Simulation summary

When RhPt$_3$Sn$_2$ [Pmc2$_1$, orthorhombic] is calculated with r²SCAN, the EFG tensor eigenvalue V$_{zz}$ for Rh is -4.49 ×10²¹ V/m² and the rhodium electric field gradient (EFG) asymmetry parameter is 0.96.

When YRu$_4$P$_3$ [P4/mmm, tetragonal] is calculated with r²SCAN, the V/N is 15.0 A^3/atom.

We ran r²SCAN on Ti2Ru5GaB2 [P4/mbm] and found that its ρ × λ (worst axis) is 22.9 ×10⁻¹⁶ Ω m².

When Mg$_2$ZrCo [P4mm, tetragonal] is calculated with r²SCAN, the CIELAB lightness is 77, the color coordinate a* is 2, the CIE 1976 b* coordinate is -3 and the colour coordinate C* (CIELAB) is 3.

We ran r²SCAN on Sc$_3$GaO [C2/m, monoclinic] and found that its imaginary part of the interband dielectric function at 0.5 eV is 43, its imaginary part of the interband dielectric function at 0.75 eV is 30, its imaginary part of the interband dielectric function at 1 eV is 25, its imaginary part of the interband dielectric function at 1.25 eV is 21, its imaginary part of the interband dielectric function at 1.5 eV is 19 and its imaginary part of the interband dielectric function at 2 eV is 16.

When Mg$_2$AgAu$_4$Al [R$\bar{3}$m, rhombohedral] is calculated with r²SCAN, the Bader partial charge averaged over Mg sites is 1.64 e, the Bader partial charge averaged over Ag sites is -0.01 e, the Bader partial charge averaged over Au sites is -1.27 e and the Bader partial charge averaged over Al sites is 1.82 e.

We ran r²SCAN on SrAgZn$_2$Ge [Imm2, orthorhombic] and found that its d$_{NN}$(Zn–Ge) is 2.50 Å, its d$_{NN}$(Ag–Zn) is 2.61 Å and its d$_{NN}$(Sr–Ge) is 3.35 Å.

We ran r2SCAN+rVV10 on Rb$_2$TmYTe$_4$ [P2/m, monoclinic] and found that its Bader volume averaged over Rb sites is 29.5 Å³, its Bader volume averaged over Tm sites is 16.8 Å³, its Bader volume averaged over Y sites is 16.6 Å³ and its Bader volume averaged over Te sites is 49.5 Å³.

When VPdPt [Imm2, orthorhombic] is calculated with r²SCAN, the EFG tensor eigenvalue V$_{zz}$ for V is 3.00 ×10²¹ V/m², the vanadium electric field gradient (EFG) asymmetry parameter is 0.55, the modulus of the vanadium nuclear quadrupole coupling e²Qq/h is 3.77 MHz, the highest NQR transition frequency for V is 0.782 MHz, the EFG tensor eigenvalue V$_{zz}$ for Pd is 4.26 ×10²¹ V/m² and the palladium electric field gradient (EFG) asymmetry parameter is 0.16.

We ran r²SCAN on La$_3$OsO$_8$ [P$\bar{1}$, triclinic] and found that its O 2p orbital occupancy per atom is 4.7 and its O 2p-band center vs. VBM (occupied states) is -3.07 eV.

When BaSn$_4$ [I4/mmm, tetragonal] is calculated with r²SCAN, the ρ × λ (worst axis) is 93.2 ×10⁻¹⁶ Ω m².

We ran r²SCAN on La$_3$Cu$_4$Si$_4$ [Immm, orthorhombic] and found that its modulus of elasticity in shear is 59.3 GPa, its Young's modulus E is 148 GPa, its transverse contraction ratio is 0.25, its density ρ is 6.09 g/cm^3, its bulk modulus (K) is 96.8 GPa and its A^U is 0.06.

When Hf$_4$ZrZn [P4/mmm, tetragonal] is calculated with r²SCAN, the hyperbolic bandwidth is 0.00 eV and the avg. Im ε$_{inter}$ for λ from 800 to 2500 nm is 38.

When stannite Cu2CdSnSe4 [I-42m] is calculated with r²SCAN, the Sn 5p orbital occupancy per atom is 2.0, the Se 4p orbital occupancy per atom is 4.8 and the occupied Se 4p band center relative to the Fermi level is -3.64 eV.

We ran r²SCAN on ScAg$_7$Zn$_5$ [Imm2, orthorhombic] and found that its intraband plasma frequency is 4.97 eV, its rms electron group velocity at E$_F$ is 6.25 ×10⁵ m/s, its electrical resistivity times electron MFP is 13.4 ×10⁻¹⁶ Ω m², its minimum plasma frequency is 4.60 eV, its max. plasma freq. is 5.46 eV and its figure of merit ρλ along the optimal transport axis is 11.6 ×10⁻¹⁶ Ω m².

When Ni4PdAlAs [P4/mmm] is calculated with r²SCAN, the Re ε$_r$ at 633 nm wavelength is -11 and the imaginary part of the dielectric function at 633 nm is 25.

We ran r2SCAN+rVV10 on the 121Sb Mössbauer spectrum of Ba$_7$In$_2$SbN$_2$ [Cmmm, orthorhombic] and found that its isomer shift at Sb nuclei (InSb standard) is 1.17 mm/s, its Sb quadrupole coupling constant is 0.27 mm/s, its EFG tensor eigenvalue V$_{zz}$ for Sb is -0.61 ×10²¹ V/m² and its antimony electric field gradient (EFG) asymmetry parameter is 0.45.

When Ho2CdS4 [Fd-3m] is calculated with HSE (remark: 4f levels left out), the calculated E$_g$ (direct) is 2.05 eV.

When Y$_3$MgRhPt$_2$Zn$_2$ [Amm2, orthorhombic] is calculated with r²SCAN, the Bader volume averaged over Y sites is 15.3 Å³, the Bader volume averaged over Mg sites is 7.0 Å³, the Bader volume averaged over Rh sites is 27.8 Å³, the Bader volume averaged over Pt sites is 31.5 Å³ and the Bader volume averaged over Zn sites is 17.4 Å³.

We ran r2SCAN+U shifted to the HSE06 gap on Pb$_2$CrTaO$_6$ [Fm$\bar{3}$m, cubic] and found that its zero-frequency electronic refractive index is 2.45, its optical dielectric constant is 5.98, its real refractive index (589 nm) is 2.54, its ν$_d$ is 23, its photon energy hν at the 1 per micron onset of direct absorption is 4.18 eV and its calculated offset of the absorption onset above the band gap is 0.53 eV.

When LiCmMo2O8 [I-4] is calculated with r²SCAN, the basal-plane hole effective mass is 13 m_0 and the hole effective mass along [001] is 36 m_0.

We ran HSE on MgCo$_2$Mn$_2$O$_8$ [Imm2, orthorhombic] and found that its calculated band gap is 3.17 eV.

We ran r2SCAN+rVV10 on CaPdSb2 [Cmcm] and found that its hyperbolic bandwidth is 0.00 eV and its avg. Im ε$_{inter}$ for λ from 800 to 2500 nm is 22.

We ran r²SCAN on LaTaVGe$_2$ [I$\bar{4}$m2, tetragonal] and found that its V/N is 20.0 A^3/atom.